Simulation summary

orthorhombic C2NiY (space group Amm2, #38) by PET-OMat-S (machine-learned potential) → ΔHf -0.4 eV per atom
cubic antiperovskite Cu3NPd by r2SCAN → ΔHf 0.0 eV per atom
α-AlNaO2 by SevenNet-0 (machine-learned potential) → ΔHf -2.6 eV per atom [experiment: AlNaO2 (Pna21): formation enthalpy -273 kcal/mol (298 K)]
PbHg4SeTe4 (space group R3m) by rSCAN (remark: doubtful: it includes the strain energy of another functional's geometry) → ΔHf -0.2 eV per atom